[r2SCAN] O vacancy in the vicinity of the a-InGaZnO4/a-SiO2 interface (model no. 2), 5.4 Å into the amorphous SiO2 from interface 1, total charge 0, reaction: Si-Si + NH3 → Si-NH2 + H-Si (remark: one path at one site in one model; not checked against measurements): energy of the initial state relative to the neutral site alone and NH3 in the gas = -0.49 eV, energy of the transition state relative to the neutral site alone and NH3 in the gas = 2.02 eV, energy of the final state relative to the neutral site alone and NH3 in the gas = 0.04 eV
[HISS] ordinary Si–Si bond in the vicinity of the Si(001)/Si4O5N2 interface, 1.0 Å into the Si from interface 1, total charge 0, reaction: Si-Si + NH3 → Si-NH2 + H-Si (remark: one path at one site in one model; not checked against measurements): energy of the initial state relative to the neutral site alone and NH3 in the gas = -0.08 eV, energy of the transition state relative to the neutral site alone and NH3 in the gas = 2.51 eV, energy of the final state relative to the neutral site alone and NH3 in the gas = 0.62 eV
[r2SCAN] a regular Ge-Ge bond near the interface of GeO2 on Ge(001), 1.1 Å into the Ge from interface 1, total charge 0, reaction: among the atoms of Ge-Ge + NH3, a step that breaks Ge-Ge, Ge-Ge, Ge-N and N-H and forms Ge-H, Ge-N and Ge-H (remark: one path at one site in one model; not checked against measurements): energy of the initial state relative to the neutral site alone and NH3 in the gas = -0.20 eV, energy of the final state relative to the neutral site alone and NH3 in the gas = 2.40 eV
[RPBE] vacant O site near the interface of the HfO2/SiO2 stack on the (001) face of Si, 0.3 Å into the Si from interface 1, the upper (001) face of Si against SiO2, total charge 0, reaction: Si-Si + NH3 → Si-NH2 + H-Si (remark: one path at one site in one model; not checked against measurements): energy of the initial state relative to the neutral site alone and NH3 in the gas = -1.24 eV, energy of the transition state relative to the neutral site alone and NH3 in the gas = 2.58 eV, energy of the final state relative to the neutral site alone and NH3 in the gas = 1.38 eV